La-Ni-Zn compound LaNi2Zn (Pnma) by GGA-PBE => formation energy -0.32 eV per atom
lithium silver iron chloride (Li3Ag2FeCl8) (P-3m1) by r2SCAN+U => density 3.18 g/cm³, energy above competing phases 52 meV/atom
MnPtO4 (I41md) by r2SCAN meta-GGA => density 8.66 g/cm³, cohesive energy 4.68 eV/atom
copper iron hafnium sulfide (Cu2FeHfS4) (P-4m2) by r2SCAN meta-GGA (remark: the magnetic order is undecided) => largest atomic moment 3.33 μB, magnetisation 0.02 T, size of the spin polarisation at Fermi level 6 %
cesium barium iodide (CsBaI3) (R-3) by GGA-PBE => density 3.52 g/cm³, energy above competing phases 5 meV/atom, cohesive energy 3.03 eV/atom [experiment: CsBaI3 (phase not stated): density = 4.8 g/cm³ (single crystal, Eu-doped)]
barium lead phosphide (Ba5PbP2) (C2/c) by r2SCAN+rVV10 => density 5.08 g/cm³, energy above competing phases 8 meV/atom, cohesive energy 3.72 eV/atom
sodium thorium phosphide (Na2ThP2) (P-3m1) by r2SCAN+rVV10 => net magnetic moment 0.00 μB per atom
lanthanum zinc antimonide (La2ZnSb4) (P-4m2) by r2SCAN meta-GGA => volume 28.9 Å³ per atom